1. monoclinic C3 Ti2 W2 (space group C2/m), (110) slab, 8.7 Å film: MACE-MPA-0 (machine-learned potential) surface energy 3.1 J/m2
2. monoclinic ordered In0.75Al0.25As0.5Sb0.5 (space group Cm), Te-for-Sb substitution (site 3 of 4), 1 in 8: hybrid DFT (HSE06) (remark: doubtful) substitution energy 0.2 eV
3. rhombohedral La1 Se8 Zr4 (space group R-3m), Ti-for-Zr substitution (site 2 of 2), 1 in 16: DFT (PBEsol) density of states within about 0.4 eV of the Fermi level 0.424 states/eV per atom
4. MgZn2InGaO6 (space group Pm): MACE-MPA-0+D3(BJ) (machine-learned potential) energy of formation -1.9 eV/atom
5. Sr2N2Cl (space group C2/c), (010) surface, 6.1 Å film: DFT (PBEsol) density of states within about 0.2 eV of the Fermi level 0.510 states/eV per atom
6. orthorhombic Ca2 Hf1 O4 (space group Pbam), (100) slab, 11.4 Å film: mTASK electron affinity 0.7 eV
7. monoclinic Ag2 Al1 Mn2 S6 (space group C2/m), (010) slab, 10.1 Å film: DFT (LDA) net moment 0.6 μB/atom
8. tetragonal P1 Sc5 Se4 (space group I4/m), (100) slab, 4.3 Å film: DFT (r2SCAN) (remark: doubtful) density of states within about 0.2 eV of the Fermi level 0.658 states/eV per atom
9. rhombohedral Ba3 La4 O9 (space group R3), P-for-O substitution (site 3 of 3), 1 in 18: SevenNet-0 (machine-learned potential) substitution energy 4.8 eV
10. monoclinic N2 S2 Se1 Y4 (space group C2/m), (010) slab, 3.8 Å film: hybrid DFT (HSE06) surface energy 0.8 J/m2
11. cubic strontium indium oxide (space group Fd-3m), S-for-O substitution, 1 in 16: DFT (r2SCAN) substitution energy 2.0 eV
12. Zn3SSeTe (space group Imm2): DFT (PBEsol) mean electron mass 0.11 m_e
13. orthorhombic Co6 Mn5 Si1 (space group Immm), (001) slab, 11.9 Å film: hybrid DFT (HSE06) density of states within about 0.2 eV of the Fermi level 0.308 states/eV per atom, spin polarisation near the Fermi level -6.08 %, largest spin moment on one atom 3.983 μB
14. rhombohedral Ag1 Al1 Mo3 Nb3 (space group R3), neutral Ag vacancy, 32-atom cell: HSE12 density of states within about 0.4 eV of the Fermi level 0.661 states/eV per atom
15. tetragonal La1 Mg2 Zn4 (space group I4/mmm), (100) slab, 6.9 Å film: hybrid DFT (HSE06) (remark: doubtful: it includes the strain energy of another functional's geometry) surface energy 1.1 J/m2
16. monoclinic Sc1 Se7 Y4 (space group Cm), P-for-Se substitution (site 5 of 7), 1 in 21: DFT (r2SCAN) substitution energy 0.9 eV
17. orthorhombic O5 Ta1 V1 (space group Pmc2_1), neutral Ta vacancy, 28-atom cell, from the pure elements: DFT (r2SCAN) (remark: doubtful: it includes the strain energy of another functional's geometry) defect formation energy 17.3 eV
18. VCr (space group Fd-3m): hybrid DFT (HSE06) (remark: doubtful: it includes the strain energy of another functional's geometry) energy of formation 0.5 eV/atom
19. tetragonal Rh1 Ti3 Zn2 (space group P4mm), (110) slab, 4.4 Å film: hybrid DFT (HSE06) calculated band gap 0.0 eV
20. trigonal Ga3 O14 Sb1 Si2 Sr3 (space group P321): M06-2X calculated widest gap near the Fermi level 8.641 eV, calculated gap between filled and empty levels 8.641 eV
21. tetragonal scheelite bismuth vanadium tetraoxide, (101) slab, 14.0 Å film: r2SCAN+D3(BJ)-ATM ionization energy 6.2 eV
22. trigonal Cu2 Ni3 Ru1 (space group P3m1): DFT (PBEsol) (remark: without LO-TO splitting) top optical phonon 293 cm-1
23. orthorhombic Zn3 Zr2 (space group Cmcm), (001) slab, 8.4 Å film: DFT (PBEsol) work function 4.2 eV
24. DyCd (space group Pm-3m), (110) surface, 13.1 Å film: DFT (PBEsol) mean distance to the nearest neighbour 3.188 Å, distance between the film's outermost nuclei 10.57 Å, shortest distance between two atoms 3.159 Å
25. orthorhombic elemental silicon (space group P222_1), As substitutional (site 7 of 7), 1 in 36: mBJ calculated widest gap near the Fermi level 1.479 eV, calculated gap between filled and empty levels 0.000 eV; vs experiment: undoped Si (phase not stated): band gap = 1.12 eV (near room temperature)
26. VTe4 (space group P4/nbm): PBEsol+DMFT largest lasting moment of a d shell in the paramagnet 1.570 μB, largest instantaneous moment of a d shell 2.266 μB
27. monoclinic Mo3 P8 Ta3 W2 (space group Pm), neutral W antisite on the Ta site (site 2 of 3), 32-atom cell: HSEsol density of states within about 0.4 eV of the Fermi level 0.340 states/eV per atom
28. Ba2TiRuO6 (space group P4/mmm), P substituting for O (next to 2 Ru), 1 in 18: TM (remark: doubtful: it includes the strain energy of another functional's geometry) substitution energy 4.5 eV
29. La2PbI2 (space group R-3m), sheet, 1 layer: HSE06+D3 ionization energy 4.6 eV
30. triclinic Ag1 F12 Nb2 (space group P-1): PET-MAD-S 1.6 (machine-learned potential) (remark: doubtful: it includes the strain energy of another functional's geometry) energy of formation -2.9 eV/atom
31. Pd5Zn4Al (space group P4/mmm), (110) surface, 6.6 Å film: hybrid DFT (HSE06) density of states within about 0.2 eV of the Fermi level 0.299 states/eV per atom
32. NbRh5, (100) film, about 8 Å thick, with Hf for the outermost Nb: DFT (r2SCAN) density of states within about 0.2 eV of the Fermi level 1.262 states/eV per atom